Formula; Symmetry; Functional; Result
Ga3ZnAg4La2; P-4m2; r²SCAN; "quadrupole coupling size (Zn) 0.408 MHz; highest NQR line (Zn) 0.122 MHz"
RuTaSrAs2; I-4m2; r²SCAN; "field gradient Vzz (Sr) -3.31 ×10²¹ V/m²; field gradient's asymmetry (Sr) 0.00; quadrupole coupling size (Sr) 24.4 MHz; highest NQR line (Sr) 4.07 MHz; field gradient Vzz (Ta) 22.3 ×10²¹ V/m²; field gradient's asymmetry (Ta) 0.00"
Mn4TiHf; R3m; r²SCAN; "magnetisation 0.52 T; spin polarisation at Fermi level 39 %"
PbGeI4; C2/m; r²SCAN+rVV10; mean electron effective mass 0.39 electron masses
Ga4Pt4Ca3; I-43m; r²SCAN; "unscreened plasma energy of free electrons 2.77 eV; lowest plasmon 12.11 eV; plasmonic quality −ε1/ε2 at 633 nm 0.44; sunlight absorbed by an opaque piece 42 %; daylight through a 10 nm film 42 %; mean interband ε2 from 800 to 2500 nm 43"
TiTaMo; Cm; r²SCAN; "mean Bader charge (Ti) 1.07 e; mean Bader charge (Ta) -0.08 e; mean Bader charge (Mo) -0.99 e"
Nb3Ta2C4; C2/m; r²SCAN; volume 12.2 Å³ per atom
PtPbLi4O6; C2; r²SCAN; "electron mass (along b) 0.75 m_e; electron mass (at 6° from [101]) 0.77 m_e; electron mass (at 4° from [10−1]) 0.93 m_e"